Simulation summary

monoclinic ZrO2 [P21/c], interstitial C, charge -1, spin 1/2, about C1 symmetry, nucleus: O with 1 C at 1.40 Å and 3 Zr at 2.12 to 2.34 Å, 1.4 Å from the atom with the most spin / r2SCAN on HSE06 geometries (remark: this charge is never the stable one) / C_Q(¹⁷O) -4.66 MHz / site spin magnetisation (Voronoi-cell integration) 0.136 electrons
low quartz (SiO2), pair made of a Mg-for-Si substitution and a B-for-Si substitution, charge -2, spin 1/2, about C1 symmetry, nucleus: O with 1 B at 1.45 Å and 1 Si at 1.59 Å, 2.3 Å from the atom with the most spin / r2SCAN on HSE06 geometries / C_Q(¹⁷O) -5.40 MHz / site spin magnetisation (Voronoi-cell integration) 0.069 electrons
monoclinic HfO2, Mo at an interstitial site, charge +2, spin 1, about Ci symmetry, nucleus: O with 1 Mo at 2.08 Å and 3 Hf at 2.10 to 2.22 Å, 2.08 Å from the atom with the most spin, mean of 2 alike / r2SCAN on HSE06 geometries (remark: the ground state is unsure) / C_Q(¹⁷O) -1.74 MHz / site spin magnetisation (Voronoi-cell integration) 0.065 electrons
θ-Al2O3 [C2/m], oxygen–aluminum divacancy, charge 0, spin 1/2, on the Al site with 4 O at a mean 1.77 Å and the O site with 3 Al at a mean 1.83 Å, about Cs symmetry, nucleus: O with 2 Al at 1.89 Å, with the most spin / r2SCAN on HSE06 geometries / C_Q(¹⁷O) -14.5 MHz / site spin magnetisation (Voronoi-cell integration) 0.851 electrons
HfZrO4 [Pc], Cu on Hf's site, polar orthorhombic phase, Hf and Zr in alternate (001) planes, charge -2, spin 1/2, about C1 symmetry, nucleus: O with 2 Zr at 1.95 to 2.05 Å and 1 Cu at 2.21 Å, 2.21 Å from the atom with the most spin / DD-PBE0 on HSE06 geometries (remark: the sign means little, as η is near 1) / C_Q(¹⁷O) 1.08 MHz
bixbyite In2O3 [Ia-3], Cr on In's site, charge +1, spin 1, on the In site with 6 O at a mean 2.19 Å, about C2 symmetry, nucleus: O with 1 Cr at 1.91 Å and 3 In at 2.26 to 2.32 Å, 1.91 Å from the atom with the most spin, mean of 2 alike / r2SCAN on HSE06 geometries / C_Q(¹⁷O) -4.06 MHz / site spin magnetisation (Voronoi-cell integration) -0.025 electrons
sinoite (Si2N2O), pair made of a N vacancy and an Al-for-Si substitution, charge +1, spin 1/2, about C1 symmetry, nucleus: O with 2 Si at 1.59 to 1.67 Å, 3.65 Å from the atom with the most spin / r2SCAN on HSE06 geometries (remark: this charge is never the stable one; not fully relaxed) / C_Q(¹⁷O) -5.42 MHz / site spin magnetisation (Voronoi-cell integration) 0.036 electrons
rutile TiO2, titanium–oxygen divacancy, charge -1, spin 1/2, about C1 symmetry, nucleus: O with 2 Ti at 1.98 to 2.01 Å, with the most spin / r2SCAN on HSE06 geometries (remark: this charge is never the stable one) / C_Q(¹⁷O) -13.2 MHz / site spin magnetisation (Voronoi-cell integration) 0.814 electrons
zincite (ZnO), pair made of a Zn vacancy and a N-for-O substitution, charge -2, spin 1/2, about Cs symmetry, nucleus: O with 4 Zn at 1.95 to 2.03 Å, 3.06 Å from the atom with the most spin, mean of 2 alike / r2SCAN on HSE06 geometries / C_Q(¹⁷O) 0.56 MHz / site spin magnetisation (Voronoi-cell integration) 0.021 electrons
beta-Ga2O3 [C2/m], Cu-for-Ga substitution, charge -1, spin 1/2, on the Ga site with 6 O at a mean 2.00 Å, about C1 symmetry, nucleus: O with 2 Ga at 1.80 to 1.89 Å and 1 Cu at 2.05 Å, 2.05 Å from the atom with the most spin / PBEsol on HSE06 geometries (remark: the sign means little, as η is near 1) / C_Q(¹⁷O) -4.28 MHz
InGaZnO4 [P2/m], pair made of the O self-interstitial and a Ga-on-Zn antisite, Ga and Zn ordered in rows, charge 0, spin 1/2, about C1 symmetry, nucleus: O with 2 Ga at 1.81 to 1.88 Å, part of the defect and with the most spin / PBEsol on HSE06 geometries (remark: this charge is never the stable one; the sign means little, as η is near 1) / C_Q(¹⁷O) -7.48 MHz
hexagonal La2O3 [P-3m1], vacancy of O next to a vacancy of O, charge -3, spin 3/2, on the O site with 4 La at a mean 2.39 Å and the O site with 4 La at a mean 2.39 Å, about C2h symmetry, nucleus: O with 4 La at 2.33 to 2.44 Å, 4.6 Å from the atom with the most spin, mean of 4 alike / hybrid DFT (HSE06) (remark: the ground state is unsure; the sign means little, as η is near 1) / C_Q(¹⁷O) 0.70 MHz / quadrupole asymmetry parameter 0.91
cubic Y2O3, Y vacancy, charge 0, spin 1/2, on the Y site with 6 O at a mean 2.28 Å, about C2 symmetry, nucleus: O with 1 O at 1.32 Å and 2 Y at 2.57 to 2.61 Å, with the most spin, mean of 2 alike / DD-PBE0 on HSE06 geometries (remark: the sign means little, as η is near 1) / C_Q(¹⁷O) 15.0 MHz
hafnon (HfSiO4), Si vacancy, charge +1, spin 3/2, about Cs symmetry, nucleus: O with 2 Hf at 2.06 to 2.12 Å and 1 O at 2.19 Å, with the most spin / r2SCAN on HSE06 geometries (remark: this charge is never the stable one; a lower, rearranged state exists; the state is in doubt; the ground state is unsure) / C_Q(¹⁷O) -14.2 MHz / site spin magnetisation (Voronoi-cell integration) 0.832 electrons
tetragonal SrTiO3 [I4/mcm], Al on Ti's site, charge 0, spin 1/2, about C1 symmetry, nucleus: O with 1 Al at 1.92 Å, 1 Ti at 2.16 Å and 3 Sr at 2.75 to 2.81 Å, with the most spin / r2SCAN on HSE06 geometries (remark: this charge is never the stable one; some of the distortion may be the host's own) / C_Q(¹⁷O) -9.10 MHz / site spin magnetisation (Voronoi-cell integration) 0.539 electrons
α-quartz GeO2 [P3_121], pair made of H at an interstitial site and an O vacancy, charge 0, spin 1/2, about C1 symmetry, nucleus: O with 2 Ge at 1.74 to 1.79 Å, 4.25 Å from the atom with the most spin / r2SCAN on HSE06 geometries (remark: this charge is never the stable one) / C_Q(¹⁷O) -6.25 MHz / site spin magnetisation (Voronoi-cell integration) 0.067 electrons
rutile SnO2 [P42/mnm], vacancy of Sn, charge -3, spin 1/2, about C1 symmetry, nucleus: O with 2 Sn at 2.06 to 2.10 Å, with the most spin / r2SCAN on HSE06 geometries / C_Q(¹⁷O) -12.7 MHz / site spin magnetisation (Voronoi-cell integration) 0.834 electrons